We ran r2SCAN on orthorhombic CoPtSi₂ (space group Pmc2₁, #26) and found that its mean density of states in a window of roughly ±0.4 eV centred on EF is 0.224 states/eV per atom.